| Crystal | System | Theory | Remark | Result |
|---|---|---|---|---|
| Al(CH3)2F adsorbed on Al-terminated Al3Ta(110) | - | RPBE//rev-vdW-DF2 | the same calculation in rev-vdW-DF2 missed its lab check | ΔE_ads (negative for stable adsorption) -0.77 eV; reaction energy to form it from solid aluminum and gaseous CH4, HF and H2 -0.73 eV |
| CH4 adsorbed on amorphous SiO2 with 2.1 OSiMe3 and 2.1 OH per nm² | coverage 0.69 per nm², intact | rev-vdW-DF2//r2SCAN+rVV10 | not checked against measurements; one small patch, and a learned potential made the glass; the surface is metastable, as it has a lower form | binding energy to the surface (negative if bound) -0.19 eV |
| AlCl adsorbed on Ru(0001) | - | optB88-vdW//rev-vdW-DF2 | the same calculation in rev-vdW-DF2 missed its lab check | ΔE_ads (negative for stable adsorption) -3.00 eV; E_form (ref. Al(s), HCl(g), H2(g)) -2.80 eV |
| ZrCl4 on the clean bixbyite In2O3(111) surface | coverage 0.56 × 10¹⁴ cm⁻², molecular state | ωB97M-V//r2SCAN+rVV10 | not checked against measurements; partly dissociated, with a bond stretched by over 18%; at best metastable, as a reacted form is lower in r2SCAN+rVV10 | binding energy to the surface (negative if bound) -3.03 eV |
| HCl(ads) on CoSi(100) with Co/Si termination | - | RPBE//rev-vdW-DF2 | the same calculation in rev-vdW-DF2 missed its lab check | ΔE_ads (negative for stable adsorption) -0.04 eV |
| HNMe2 adsorbed on bare hexagonal La2O3(0001) | coverage 0.83 × 10¹⁴ cm⁻², molecular state | rev-vdW-DF2//r2SCAN+rVV10 | - | binding energy to the surface (negative if bound) -0.80 eV |
| MoO2(acac)2 adsorbed on Mo(111) | acac: acetylacetonate | r2SCAN+rVV10//rev-vdW-DF2 | the same calculation in rev-vdW-DF2 missed its lab check; some starts fell apart, so it may be short-lived | ΔE_ads (negative for stable adsorption) -7.74 eV; reaction energy to form it from solid molybdenum and gaseous CH4, H2O and H2 4.04 eV |
| PCl3 on 1 ML H-capped Si(111) (one H atop each top Si) | coverage 0.87 × 10¹⁴ cm⁻², molecular state | RPBE-D3//r2SCAN+rVV10 | not checked against measurements | binding energy to the surface (negative if bound) -0.29 eV |
| AlHMe2 adsorbed on bare anatase TiO2(101) | coverage 0.86 × 10¹⁴ cm⁻², molecular state | rev-vdW-DF2//r2SCAN+rVV10 | not checked against measurements; counts from the monomer, though the vapour can be largely dimers | binding energy to the surface (negative if bound) -1.74 eV |
| CH3CHCH2 on Al-terminated gamma-TiAl(110) | - | rev-vdW-DF2 | this method missed its lab check | ΔE_ads (negative for stable adsorption) -0.41 eV; E_form using CH4 gas and H2 gas as references 2.43 eV |
| H2 coadsorbed with acac on Rh(111) (acac preadsorbed at 2.5 nm⁻²) | 1.57 nm² cell, acac: acetylacetonate | rev-vdW-DF2 | this method missed its lab check on clean surfaces | ΔE_ads (negative for stable adsorption) -0.35 eV |
| CH3NC(CH3)NCH2 surface species on ScSi(010) with Sc and Si in the topmost layer (axis lengths c < a < b) | - | optB88-vdW//rev-vdW-DF2 | the same calculation in rev-vdW-DF2 missed its lab check; the program warned about an electronic state | ΔE_ads (negative for stable adsorption) -3.45 eV; energy of formation from CH4(g), NH3(g) and H2(g) 2.58 eV |
| Zr(NMe2)4 adsorbed on β-Si3N4(0001) with 6.0 NH2 and 6.0 NH per nm² | coverage 0.67 × 10¹⁴ cm⁻², molecular state | r2SCAN+rVV10 | not checked against measurements | binding energy to the surface (negative if bound) -0.94 eV |
| BCl3/Ge(100)-(2×1)-Cl (one Cl bonded to each dimer atom) | coverage 0.78 × 10¹⁴ cm⁻², molecular state | HSE06-D3//r2SCAN+rVV10 | not checked against measurements | binding energy to the surface (negative if bound) -0.29 eV |
| SiF4 on suspended monolayer hexagonal BN | coverage 0.74 × 10¹⁴ cm⁻², molecular state | HSE06-D3//r2SCAN+rVV10 | not checked against measurements | binding energy to the surface (negative if bound) -0.23 eV |
| BuPO3H2 adsorbed on Si0.5Ge0.5(100)-(2×1), with one H on each dimer atom | coverage 0.41 per nm², intact | r2SCAN+rVV10 | not checked against measurements; one random arrangement of the alloy; at best metastable, as a reacted form is lower in r2SCAN+rVV10 | binding energy to the surface (negative if bound) -0.69 eV |